Computed values

* hexagonal ZnSrSi₂N₄ in #190: r²SCAN net moment 0.0 μB per atom
* BaSrPt2As2 in P63/mmc: r²SCAN net moment 0.0 μB per atom
* orthorhombic SnBa₂Te₃ in #44: r²SCAN+rVV10 net moment 0.0 μB per atom
* Ba3O(CO4) in C2/m: r²SCAN net moment 0.0 μB per atom
* tetragonal strontium hexafluoroplumbate (SrPbF₆) in #132: r²SCAN net moment 0.0 μB per atom
* cubic CrLi₄F₇ in #216: r²SCAN+U (remark: the magnetic order is undecided) net moment 0.2 μB per atom
* triclinic PCl₆Br₃ in #1: r²SCAN+D4 net moment 0.0 μB per atom
* Cu3Te2 in P4mm: r²SCAN+rVV10 net moment 0.0 μB per atom
* NaHfTe2 in R-3m: r²SCAN net moment 0.0 μB per atom
* orthorhombic vanadium(II) fluoride (VF₂) in #60: r²SCAN+U+rVV10 net moment 0.0 μB per atom
* K2LiAlH6 in P-3m1: r²SCAN net moment 0.0 μB per atom
* rhombohedral Li₇N₂Cl in #166: HSE06 net moment 0.0 μB per atom
* double perovskite WFeCa₂O₆ in #14: GGA-PBE net moment 0.4 μB per atom
* tetragonal MnCaSi in #139: r²SCAN net moment 0.0 μB per atom
* CuGe4P3 in C2221: r²SCAN net moment 0.0 μB per atom
* tetragonal magnesium selenide (MgSe) in #136: r²SCAN+rVV10 net moment 0.0 μB per atom
* cubic WLuBa₂O₆ in #225: r²SCAN net moment 0.1 μB per atom
* tetragonal Ga₈MnSc₂ in #123: r²SCAN net moment 0.0 μB per atom
* CoLi₆Cl₈ Suzuki phase: r²SCAN net moment 0.0 μB per atom
* rhombohedral Bi₃Cd₄Li in #166: r²SCAN net moment 0.0 μB per atom
* tetragonal TiRbF₄ in #123: r²SCAN+U net moment 0.0 μB per atom
* cubic manganese dihydride (MnH₂) in #225: r²SCAN net moment 1.0 μB per atom
* orthorhombic GaIr₂Pa in #62: r²SCAN net moment 0.0 μB per atom
* cubic AgIrEuH₆ in #216: r²SCAN net moment 0.8 μB per atom